Simulation summary

PET-OMAD-S (machine-learned potential) predicts that ScHfAs (P4/nmm, #129) has a c44 of 50.88 GPa, a polycrystalline Poisson's ratio ν (Hill average) of 0.300, a longitudinal sound speed in the polycrystalline material of 4.352 km s⁻¹, a shear sound speed (polycrystalline) of 2.326 km s⁻¹ and a θD from the mean sound velocity of 287.8 K. PET-OMat-S (machine-learned potential) predicts that LaKSeTe (R3m, #160) (constrained to the LaTlSeTe lattice) has a K0 of 30 GPa. r²SCAN gives TiVRh (P2/c, #13) a density of states within about 0.4 eV of the Fermi energy of 0.971 states/eV per atom. r2SCAN+D3(BJ) predicts that HgZn5Se4Te2 (P31m, #157) has a calculated E_gap of 1.00 eV. HSE06 predicts that NiSeO4 (Cmcm) (remark: not the ground state) has a calculated E_gap of 4.33 eV. HSEsol gives Hf3TaBi2As2 (P3m1, #156) an average volume per atom of 21.2 Å3/atom. vdW-DF2 gives TiMo3Se2Te6 (P3m1) a density of states within about 0.4 eV of the Fermi energy of 0.345 states/eV per atom. HLE17 predicts that Ga2Al3AsSb4 (Cm, #8) (uniaxial [010] strain of +1%) has an electron effective mass of 0.06 m0. TM gives Mg2Zn2CdSe4Te (Cm, #8) (Cm site ordering, fraction of unlike pairs = 47%) (remark: doubtful: it includes the strain energy of another functional's geometry) an E_form of -0.73 eV/atom. PBEsol gives V5CrFe4 (P4/mmm, #123) an average volume per atom of 11.5 Å3/atom. MACE-MPA-0 (machine-learned potential) predicts that Ca2AgHgAs2 (P-6m2, #187) has a lowest optical-branch frequency at the BZ center (negative for an imaginary mode) of -45.19 cm^-1. r2SCAN+rVV10 predicts that CdMoF6 (R-3, #148) (biaxial ε∥ = -0.8%, (0001) plane) has a maximum local spin moment of 1.276 Bohr magnetons, a strain energy of 0.201 meV per atom and an average of the two in-plane principal stresses (tension taken as positive) of -0.314 GPa.